{"compound": "Ti3Ir2Ga3", "space_group": "P-62m, No. 189", "method": "DFT-r2SCAN", "lattice parameter a [Å]": 7.004, "lattice parameter c [Å]": 2.962}